With rev-vdW-DF2//r²SCAN+rVV10, we obtain for the reaction Zr(NH3)2* + 4 F* → Zr vacancy + ZrF4(NH3)2(g) at a top Zr atom (originally bonded to 6 F) on β-phase ZrF₄(100) (lateral cell area of 1.54 nm²) (remark: not checked against measurements) a desorption energy of the etching product of 3.30 eV.
With r²SCAN+rVV10, we obtain for the reaction Mg(py)* + 2 F* → Mg vacancy + MgF2(py)(g) (py = pyridine) at a top Mg atom (originally bonded to 5 F) on MgF₂(110) surface (lateral cell area of 1.58 nm²) (remark: not checked against measurements) a desorption energy of the etching product of 6.23 eV.
With r²SCAN+rVV10, we obtain for the reaction Zr(py)2* + 4 F* → Zr vacancy + ZrF4(py)2(g) (py = pyridine) at a top Zr atom (originally bonded to already come out onto the surface, 6.4 Å from its site, and has 6 F) on F-covered monoclinic ZrO₂(1̄11), 18.0 F atoms/nm² (with surface reconstruction, 1.33 nm² surface cell) (remark: not checked against measurements; crowded by its periodic images; includes a rearrangement of the surface; the surface has many rebuilt forms, and lower ones may exist; the surface is metastable, as it has a lower form) a desorption energy of the etching product of 3.94 eV.
With ωB97M-V//r²SCAN+rVV10, we obtain for the reaction AlCl3* → Al vacancy + AlCl3(g) at a top Al atom (originally bonded to 5 F) on amorphous AlF3 (1.39 nm² cell) (remark: not checked against measurements; a state may be metastable; one site of one small amorphous model) a desorption energy of the etching product of 3.26 eV.
Calculations on the reaction AlCl3(py)2* + 3 H* (on O) → Al vacancy holding 3 H + AlCl3(py)2(g) (py = pyridine) at a top Al atom (originally bonded to 3 O) on α-Al₂O₃ (0001), clean surface (lateral cell area of 1.37 nm²) with rev-vdW-DF2//r²SCAN+rVV10 (remark: not checked against measurements; a state may be metastable; crowded by its periodic images) yield a desorption energy of the etching product of 2.40 eV.
With r²SCAN+rVV10, we obtain for the reaction Hf(py)* + 4 F* → Hf vacancy + HfF4(py)(g) (py = pyridine) at a top Hf atom (originally bonded to 6 F) on HfF₄(100) surface (lateral cell area of 1.52 nm²) (remark: not checked against measurements) a desorption energy of the etching product of 4.37 eV.
Calculations on the reaction Ga(acac)* + 2 F* → GaF2(acac)(g) at the added Ga atom (originally bonded to 6 F) on GaF₃(011̄2) carrying one additional GaF₃ formula unit (lateral cell area of 2.01 nm²) with ωB97M-V//r²SCAN+rVV10 (remark: not checked against measurements) yield a desorption energy of the etching product of 2.67 eV.
Calculations on the reaction Hf(C2H5)2* + 2 Cl* → Hf vacancy + HfCl2(C2H5)2(g) at a top Hf atom (originally bonded to 4 O and 3 Cl) on chlorine-terminated m-HfO₂(1̄11) with a Cl surface density of 9.2 nm⁻² (lateral cell area of 1.31 nm²) with HSE06-D3(BJ)//r²SCAN+rVV10 (remark: not checked against measurements; includes the strain of a crowded layer; may include a rearrangement of the surface) yield a desorption energy of the etching product of 2.08 eV.
With r²SCAN+rVV10, we obtain for the reaction Ti(OCH3)4* + 4 H* (on O) → Ti vacancy holding 4 H + Ti(OCH3)4(g) at a top Ti atom (originally bonded to 5 O) on pristine (101) facet of anatase TiO₂ (lateral cell area of 1.55 nm²) (remark: not checked against measurements; a state may be metastable) a desorption energy of the etching product of 2.76 eV.
With r²SCAN+rVV10, we obtain for the reaction Zr(acac)2* + 2 F* → Zr vacancy + ZrF2(acac)2(g) at a top Zr atom (originally bonded to 6 F) on β-phase ZrF₄(1̄11) (lateral cell area of 1.80 nm²) (remark: not checked against measurements) a desorption energy of the etching product of 2.71 eV.
With RPBE//r²SCAN+rVV10, we obtain for the reaction InBr* + 2 F* → In vacancy + InF2Br(g) at a top In atom (originally bonded to 3 O and 3 F) on fluorinated bixbyite In2O3(111), with 3.4 F per nm² (1.78 nm² cell) (remark: not checked against measurements) a desorption energy of the etching product of 3.36 eV.
Calculations on the reaction Ga(NMe2)2* + F* → Ga vacancy + GaF(NMe2)2(g) at a top Ga atom (originally bonded to 3 F and 2 O) on (010) surface of fluorinated β-Ga₂O₃, 11.6 F atoms/nm² (lateral cell area of 1.37 nm²) with rev-vdW-DF2//r²SCAN+rVV10 (remark: not checked against measurements; a state may be metastable; the surface is metastable, as it has a lower form) yield a desorption energy of the etching product of 4.83 eV.
Calculations on the reaction Mg(PMe3)* + 2 Cl* → Mg vacancy + MgCl2(PMe3)(g) at a top Mg atom (originally bonded to 5 Cl) on MgCl₂(101̄4) surface (lateral cell area of 1.56 nm²) with ωB97M-V//r²SCAN+rVV10 (remark: not checked against measurements) yield a desorption energy of the etching product of 3.41 eV.
With RPBE//r²SCAN+rVV10, we obtain for the reaction ZnCl2(CH3CN)* + 2 H* (on O) → Zn vacancy holding 2 H + ZnCl2(CH3CN)(g) at a top Zn atom (originally bonded to 3 O) on wurtzite-type ZnO(101̄0), clean surface (lateral cell area of 1.34 nm²) (remark: not checked against measurements; a state may be metastable) a desorption energy of the etching product of 1.51 eV.
Calculations on the reaction Mg(HCOO)2* + 2 H* (on O) → Mg vacancy holding 2 H + Mg(HCOO)2(g) at a top Mg atom (originally bonded to 5 O) on bare (100) facet of MgO (lateral cell area of 1.41 nm²) with HSE06-D3(BJ)//r²SCAN+rVV10 (remark: not checked against measurements; a state may be metastable) yield a desorption energy of the etching product of 3.41 eV.
Calculations on the reaction La(CH3CN)* + 3 F* → La vacancy + LaF3(CH3CN)(g) at a top La atom (originally bonded to 9 F) on LaF₃(0001) surface (lateral cell area of 1.33 nm²) with r²SCAN+rVV10 (remark: not checked against measurements) yield a desorption energy of the etching product of 6.09 eV.